Computed values

Task: estimate the r²SCAN+rVV10 result for C10H12N2O10Zn2 [P2_1/c].
Answer: hole mass (normal to the ab plane) 1.5 m_e, hole mass (along a) 9.7 m_e and hole mass (along b) 27 m_e

Task: estimate the r2SCAN result for dicalcium lead tetraoxide [Pbam].
Answer: hole mass (along b) 1.2 m_e, hole mass (along a) 4.0 m_e and hole mass (along c) 4.7 m_e

Task: estimate the r2SCAN result for yttrium sesquioxide [R-3c].
Answer: hole mass (in the ab plane) 3.4 m_e and hole mass (along c) 2.9 m_e

Q: What does r²SCAN+U+rVV10 give for nickel(III) fluoride [C2/m]?
A: The hole mass (at 8° from c) is 8.3 m_e, the hole mass (at 8° from the normal to the bc plane) is 31 m_e and the hole mass (along b) is 44 m_e.

Task: estimate the r²SCAN+rVV10 result for C2H9GeNO [Pnma].
Answer: hole mass (along a) 1.3 m_e and hole mass (along c) 2.0 m_e

Task: estimate the r²SCAN+rVV10 result for PbNp2Br8 [C2/m].
Answer: hole mass (along b) 3.0 m_e and hole mass (at 11° from [101]) 47 m_e

Task: estimate the r²SCAN+rVV10 result for Rb3TbY2S6 [C2/m].
Answer: hole mass (along b) 0.67 m_e, hole mass (along a) 0.67 m_e and hole mass (normal to the ab plane) 4.5 m_e

Task: estimate the r2SCAN result for BaLaReN4 [P2_1/m].
Answer: hole mass (along b) 4.9 m_e, hole mass (at 16° from the normal to the ab plane) 7.2 m_e and hole mass (at 16° from a) 16 m_e

Q: What does r²SCAN+rVV10 give for C8H12ClNO6 [P-1]?
A: The hole mass (at 10° from c) is 5.3 m_e, the hole mass (at 13° from the normal to the ac plane) is 30 m_e and the hole mass (at 8° from a) is 48 m_e.

Task: estimate the r²SCAN+rVV10 result for TaBr2F2 [Immm].
Answer: hole mass (along c) 2.2 m_e and hole mass (along a) 4.5 m_e

Q: What does r²SCAN+rVV10 give for CsNbS4 [C2/c]?
A: The hole mass (along c) is 0.97 m_e and the hole mass (along a) is 30 m_e.

Task: estimate the r²SCAN+U result for CaWF5 [C2/c].
Answer: hole mass (along b) 26 m_e and hole mass (along a) 46 m_e

Task: estimate the r²SCAN+U result for Zn2FeSbO6 [R3].
Answer: hole mass (in the ab plane) 2.8 m_e and hole mass (along c) 6.3 m_e

Task: estimate the r²SCAN+rVV10 result for K2NaCaCl5 [Cmc2_1].
Answer: hole mass (along a) 7.9 m_e and hole mass (along c) 20 m_e

Task: estimate the r²SCAN+rVV10 result for Tl2CeCu2Se4 [C2/m].
Answer: hole mass (along b) 0.63 m_e, hole mass (at 12° from [10−1]) 7.8 m_e and hole mass (at 24° from [101]) 16 m_e

Task: estimate the r2SCAN result for Sr6Bi2Al12O27 [R3].
Answer: hole mass (along c) 3.6 m_e